[r²SCAN+rVV10] BaCdS2 in #62, (001) surface plane: E_surf = 0.69 J m⁻²